Relaxed structures from a DFT study of Sn on Ga's site near the interface of amorphous SiO2 on amorphous InGaZnO4 (model 2)

They can include metastable forms and reference structures, such as a clean host or a free molecule. Learned potentials proposed many of the starting structures, and made any amorphous part.

A periodic cell (Ga39In40O300Si70SnZn40, charge +1), relaxed in HSE06:
490
Lattice="11 11 0 -11 11 0 0 0 26.7144" pbc="T T T"
In -2.661 5.684 0.043
O -7.465 9.049 0.126
In -0.01 9.027 0.065
O 3.526 9.054 0.12
O -4.049 12.399 0.13
O 6.951 12.393 0.122
In -2.633 16.692 0.069
In 0.006 20.016 0.059
Zn -1.991 12.132 0.196
Zn 9.011 12.122 0.2
O -3.78 3.888 0.526
O -3.77 14.891 0.534
Zn -0.296 3.489 0.6
Zn -0.29 14.492 0.622
O -4.274 6.866 0.74
O 6.734 6.865 0.732
O -4.187 9.43 0.914
O 6.8 9.428 0.903
Zn -5.127 11.094 0.929
Zn 5.865 11.093 0.926
O -1.261 10.537 0.978
O 9.751 10.524 0.97
Ga -8.451 10.51 1.102
Ga 2.537 10.519 1.089
Zn 2.683 7.569 1.222
Zn 2.687 18.558 1.224
O -1.222 7.841 1.336
O -1.218 18.815 1.315
Zn 2.343 2.552 1.702
O 3.983 6.257 1.694
Zn 2.337 13.566 1.722
O 3.983 17.252 1.718
O -1.498 2.376 1.754
O 1.461 9.168 1.807
O -6.766 11.007 1.804
O 4.217 11.021 1.79
O -1.5 13.374 1.752
O 1.468 20.159 1.81
O 0.985 4.058 2.007
O -1.951 5.312 2.049
O 0.98 15.061 2.04
O 1.615 11.85 2.138
O -1.939 16.309 2.071
In 8.51 9.196 2.23
O -9.365 11.842 2.151
Zn -0.268 6.518 2.304
In -2.487 9.219 2.26
Zn -0.273 17.514 2.331
Zn -0.441 0.714 2.411
Zn -0.457 11.738 2.425
In -3.11 3.416 2.574
In -5.253 6.648 2.598
In 5.749 6.638 2.578
In -3.096 14.412 2.589
O 1.506 6.819 2.947
O -7.483 14.327 2.949
O 1.504 17.816 2.947
O 3.505 14.336 2.981
In 2.866 5.247 3.166
In 2.866 16.257 3.206
O 7.475 7.626 3.441
O -4.389 13.003 3.386
O 6.585 13.012 3.361
O -3.525 7.633 3.463
Ga -6.44 10.258 3.484
Ga 4.536 10.264 3.47
O -2.066 10.8 3.535
O 8.913 10.775 3.506
Ga 1.625 8.581 3.629
O -4.236 16.058 3.635
Ga 1.637 19.572 3.635
O -4.238 5.063 3.653
O -7.468 8.755 3.739
O 3.518 8.757 3.727
In 0.065 3.573 3.784
Ga -2.497 5.971 3.787
O -4.645 10.184 3.793
O 6.329 10.179 3.758
In 0.093 14.608 3.846
Ga -2.5 16.967 3.81
Zn -6.193 13.384 3.995
Zn 4.794 13.393 4.025
O 0.138 1.609 4.22
Zn -9.099 11.794 4.247
Zn 1.891 11.778 4.208
O 0.166 12.632 4.252
O -1.852 4.033 4.361
O 4.442 6.256 4.405
O -0.911 6.689 4.372
Ga 7.35 11.644 4.359
Ga -3.629 11.653 4.411
O -1.843 15.029 4.383
O 4.446 17.257 4.427
O -0.92 17.679 4.415
O -7.148 11.617 4.51
O 3.817 11.623 4.491
O 0.901 9.984 4.628
O 0.905 20.984 4.612
O 1.55 4.61 5.042
Zn -4.111 8.681 5.129
Zn 6.864 8.672 5.089
Zn 10.061 11.065 5.12
O 1.554 15.63 5.114
Zn -0.916 11.09 5.151
Ga -5.263 16.138 5.311
Ga 5.736 16.142 5.334
Ga 3.72 7.711 5.447
Ga -7.285 7.714 5.464
O 1.781 7.786 5.552
O 8.58 12.298 5.601
O -6.43 14.647 5.561
O 4.572 14.654 5.609
O 1.785 18.771 5.551
O -2.393 12.319 5.655
In 0.314 6.27 5.999
O -5.974 9.01 5.985
O 5.012 9.014 5.972
Ga 2.781 3.595 6.101
O 6.648 6.704 6.118
O 8.289 9.535 6.103
O -2.697 9.583 6.129
In 0.255 17.33 6.11
O -4.372 6.703 6.155
O 6.111 11.947 6.232
Ga 2.781 14.627 6.178
In -2.022 3.189 6.349
O -4.857 11.961 6.288
O -8.683 12.803 6.251
O -3.951 4.206 6.43
O 2.404 12.811 6.373
In -1.982 14.213 6.393
O -3.955 15.202 6.391
Ga 1.082 9.452 6.487
In -6.709 11.062 6.527
In 4.247 11.091 6.518
Ga 1.07 20.472 6.462
O -0.009 10.956 6.927
O 10.972 10.97 6.9
O -1.442 5.33 7.006
O 3.982 6.676 7.024
O 3.959 17.692 7.042
O -1.445 16.266 7.087
Zn 7.79 11.286 7.234
Zn 6.117 13.656 7.247
Ga 0.825 1.52 7.337
O -0.192 3.04 7.345
Ga -3.228 5.774 7.286
O -8.331 9.883 7.27
O 2.673 9.888 7.296
Zn -3.18 11.389 7.305
Zn -4.866 13.698 7.269
Ga -3.267 16.749 7.309
Ga 0.885 12.466 7.426
O -0.131 13.985 7.394
O -0.148 19.306 7.442
Zn 5.573 7.745 7.469
Zn -5.45 7.761 7.51
O -0.143 8.374 7.586
Ga -1.952 8.9 7.615
Ga -1.986 19.769 7.568
O 2.857 4.071 7.859
O 2.836 15.127 7.941
O 1.143 6.097 7.998
O 8 13.142 8.077
O -2.966 13.265 8.15
O 1.056 17.073 8.177
Ga 2.986 5.887 8.31
O -2.858 7.44 8.29
O -2.791 18.315 8.325
Ga 2.988 16.967 8.393
Zn -0.217 4.668 8.528
O 4.403 11.629 8.613
O -6.676 11.655 8.601
Zn -0.082 15.509 8.595
O 8.268 9.989 8.791
O -2.683 10.12 8.85
Zn -7.723 13.491 8.901
Zn 3.292 13.472 8.876
O -5.609 14.099 9.003
O 5.452 14.099 9.008
O 1.501 1.566 9.073
O -3.6 5.153 9.115
O 5.371 8.687 9.063
O -5.612 8.797 9.058
O 1.617 12.382 9.121
O -3.834 16.22 9.065
Ga 0.595 7.641 9.243
In -7.513 9.701 9.173
In 3.547 9.698 9.177
Ga 0.647 18.748 9.227
O 2.457 7.785 9.636
O 2.567 18.68 9.558
O 4.102 5.771 9.824
Ga -2.401 6.4 9.764
Ga 8.51 13.418 9.775
Ga -2.409 13.682 9.83
O 4.307 16.833 9.773
Ga -2.325 17.15 9.823
O -0.596 6.304 9.889
Ga -5.38 15.685 9.916
Ga 5.735 15.666 9.908
Zn 9.748 10.255 10.03
O 0.511 20.498 10.037
O -1.512 15.366 10.139
O -1.164 3.699 10.189
Zn -1.311 10.577 10.167
O 9.769 12.13 10.223
O -1.053 12.481 10.184
O -0.727 18.069 10.236
In 6.925 8.897 10.363
In -4.108 9.06 10.409
In -5.69 12.413 10.359
In 5.297 12.387 10.394
Sn 0.368 2.232 10.523
O 0.03 9.111 10.502
Ga 0.675 12.954 10.564
O 3.7 13.637 10.836
O -7.294 13.618 10.868
O 1.039 14.746 10.925
O 1.225 3.956 11.039
O 3.339 10.523 11.048
O -7.611 10.554 11.035
O 7.28 13.098 11.117
O -3.661 13.172 11.134
Ga 3.744 18.084 11.137
Ga 3.633 7.095 11.169
O -3.018 7.297 11.205
O -3.17 18.066 11.195
O 5.989 10.629 11.301
O -5.029 10.732 11.355
O 8.598 9.638 11.588
Zn -0.34 4.94 11.72
O -2.464 9.866 11.663
In -9.5 10.164 11.728
Ga 2.747 14.881 11.685
O 6.054 15.809 11.716
Ga 2.918 3.926 11.783
In 1.482 10.019 11.793
O -5.138 15.766 11.753
O -5.64 7.925 11.859
O 5.266 7.896 11.865
Zn -0.425 15.656 11.93
O 0.857 1.197 12.136
O 0.865 12.033 12.134
O 3.062 16.652 12.209
O 3.063 5.708 12.341
O -8.252 8.251 12.289
In -1.394 18.891 12.279
In -1.368 8.22 12.393
O 2.692 8.274 12.369
In 7.523 11.332 12.488
In -3.531 11.464 12.598
O -0.243 6.532 12.69
In 4.345 9.694 12.748
Zn -4.088 14.437 12.667
Zn 6.975 14.412 12.68
In -4.251 6.462 12.789
In -6.667 9.699 12.752
O -0.2 17.305 12.831
In -4.369 17.428 12.796
Zn 1.474 18.074 13.159
Zn 1.428 7.123 13.306
O 0.298 20.084 13.255
O 2.743 3.426 13.548
O 0.316 9.099 13.475
O 6.165 12.9 13.493
O 2.619 14.423 13.456
O -0.595 3.573 13.608
O -2.9 4.773 13.561
O -4.846 12.941 13.582
O -0.668 14.454 13.629
O -2.921 15.733 13.558
O -8.583 10.519 13.754
O 2.448 10.538 13.84
O 8.926 11.695 13.836
In 0.987 2.229 13.917
O -2.833 7.633 13.888
O -2.05 11.687 13.916
In 0.96 13.116 13.89
O -2.868 18.552 13.863
O 5.629 10.531 14.129
O -5.399 10.559 14.148
In 3.485 16.101 14.261
In 3.473 5.154 14.367
O -5.704 6.264 14.392
O 5.293 6.266 14.471
Si -9.881 9.88 14.45
Si -1.778 4.142 14.578
Si 1.175 9.941 14.598
Si -1.834 15.085 14.599
Si -5.417 12.043 14.814
Si 5.618 12.034 14.752
O -10.847 11.09 14.959
O 2.16 6.588 15.143
Si 9.517 10.98 15.122
O 0.166 11.132 15.076
O 2.189 17.523 15.055
Si -1.476 10.997 15.217
O 4.162 12.536 15.249
O 9.006 9.474 15.313
O -6.873 12.537 15.304
O -2.617 3.04 15.429
Si -2.842 8.135 15.43
O -1.988 9.49 15.418
Si -2.819 19.104 15.382
O -2.696 14.015 15.462
O -6.975 8.266 15.595
Si -5.703 7.268 15.7
O 4.06 8.271 15.689
O 1.653 13.485 15.728
O 1.436 19.931 15.706
O 1.627 2.509 15.783
O -1.125 5.078 15.755
Si 5.329 7.271 15.776
O -4.415 8.198 15.825
O -1.151 16.007 15.766
O 6.629 8.182 15.861
O 1.508 9.024 15.876
O 6.617 12.188 16.025
Si 2.522 18.791 16.027
Si 2.553 7.833 16.134
O -4.42 12.158 16.095
Si 3.173 13.432 16.138
O 3.896 15 16.141
O 3.874 4.02 16.216
Si -7.848 13.453 16.188
O 9.185 11.769 16.48
Si -3.03 12.865 16.537
Si 8.014 12.871 16.476
O -2.11 18.233 16.518
O -2.189 7.231 16.57
O -1.84 11.783 16.567
O -5.918 6.243 16.931
O 5.113 6.241 17.004
Si -1.584 5.847 17.109
Si -1.597 16.827 17.094
Si 4.673 15.759 17.411
Si 4.652 4.773 17.488
O 2.539 18.541 17.603
O 2.585 7.515 17.695
O -7.832 12.984 17.716
O 3.181 12.979 17.673
O 5.96 14.925 17.81
O -2.702 5.041 17.945
O -5.09 14.908 17.908
O -2.771 16.077 17.912
O -3.042 13.44 18.039
O 7.983 13.416 17.991
O -0.414 6.203 18.165
O -0.438 17.146 18.171
O 0.76 0.795 18.431
O 0.772 11.802 18.412
Si -3.583 3.823 18.513
Si -3.603 14.854 18.547
O 3.672 15.83 18.645
O 3.633 4.876 18.703
Si -8.978 12.782 18.826
Si 2.04 12.789 18.792
O -1.102 9.791 19.248
Si 2.581 18.926 19.174
O 1.404 3.196 19.295
Si 2.592 7.932 19.258
O 1.417 14.198 19.269
O -1.12 20.781 19.254
O -8.009 9.461 19.438
O 3.009 9.469 19.482
Si -0.125 11.072 19.562
Si 10.867 11.052 19.575
Si -0.133 6.567 19.727
Si -0.133 17.544 19.718
O 1.137 7.551 19.813
O 1.143 18.523 19.761
O -8.105 12.079 19.996
O 2.92 12.095 19.964
O 3.664 18.052 19.971
O -3.66 3.839 20.117
O 3.647 7.063 20.096
Si 3.814 16.465 20.137
Si 3.791 5.47 20.21
O -3.624 14.896 20.15
O -1.068 12.148 20.342
O -1.063 1.134 20.36
O -1.306 7.446 20.429
O -1.294 18.432 20.43
O 0.128 5.165 20.511
Si -8.433 10.593 20.527
Si 2.576 10.629 20.534
O 0.14 16.154 20.518
Si -1.692 9.011 20.588
O -10.029 10.497 20.634
O 0.979 10.542 20.633
Si -1.698 19.992 20.594
Si 1.253 4.007 20.686
Si 1.278 15.005 20.665
O 5.267 16.259 20.731
O -5.749 16.242 20.773
O 7.712 9.048 20.949
O -3.281 9.074 20.944
O 2.67 15.762 21.02
O 2.645 4.749 21.075
Si 6.489 15.44 21.358
Si -4.504 15.452 21.392
O 0.967 2.884 21.808
O -1.162 9.995 21.82
O 9.827 9.977 21.828
Si -1.591 11.604 21.784
Si 9.399 11.586 21.794
O 1.015 13.883 21.796
O -3.208 11.547 21.903
O 7.78 11.532 21.889
O -7.784 10.441 21.967
O 3.207 10.498 21.983
O -3.634 5.455 22.219
Si -3.729 10.018 22.215
Si 7.258 10.004 22.209
O 5.859 14.25 22.243
O -5.318 9.879 22.306
O 5.667 9.872 22.296
O -5.115 14.235 22.253
O -3.653 16.477 22.262
O -0.965 1.509 22.95
O -0.944 12.531 22.928
Si -6.577 10.593 23.003
Si 4.426 10.602 23.009
Si 0.45 2.264 23.194
Si 0.476 13.274 23.18
O -1.381 4.978 23.403
O -2.189 7.387 23.36
O -6.13 12.095 23.367
O 4.895 12.094 23.381
O -1.38 15.98 23.416
O -2.174 18.393 23.372
Si -2.743 5.865 23.496
Si -2.734 16.875 23.522
Si -5.691 13.617 23.606
Si 5.306 13.625 23.604
O -3.132 9.72 23.702
O 7.855 9.718 23.697
O -9.62 12.216 24.027
O 1.388 12.221 24.026
O 3.949 14.349 24.172
O -7.043 14.355 24.171
O 0.477 14.48 24.235
O 0.456 3.47 24.251
O 0.933 5.994 24.291
O 0.94 17.001 24.289
Si -2.123 8.642 24.38
O -7.07 9.896 24.361
O 3.929 9.896 24.36
Si -2.121 19.656 24.381
Si -0.232 4.889 24.505
Si -0.221 15.891 24.508
O -4.546 13.797 24.748
O 6.455 13.809 24.742
O 3.207 7.346 24.788
O -0.687 9.135 24.846
O 3.225 18.344 24.788
O -0.688 20.158 24.846
O -3.475 5.612 24.882
O -3.455 16.625 24.913
Si 2.058 6.369 25.388
Si -6.984 8.645 25.362
Si 4.008 8.642 25.358
Si 2.069 17.372 25.383
O -5.408 8.291 25.466
O 5.58 8.275 25.46
Si 1.203 12.272 25.649
Si 1.212 1.263 25.651
Si 3.465 3.519 25.698
Si 3.46 14.515 25.699
O -2.831 8.15 25.785
O 8.168 8.172 25.784
O 2.772 4.96 25.9
O 2.777 15.962 25.901
O -0.793 4.902 26.046
O -0.771 15.899 26.053
O -0.208 1.812 26.194
O -0.217 12.825 26.185
O -8.623 13.37 26.242
O 2.367 13.375 26.249
O -9.447 10.811 26.261
O 1.536 10.816 26.255
Si -4.648 13.863 26.366
Si 6.347 13.855 26.359
Si -4.245 8.21 26.548
Si 6.749 8.207 26.536
O 1.315 7.136 26.599
O 1.327 18.144 26.59
O 4.749 14.146 26.653
O -6.247 14.159 26.655
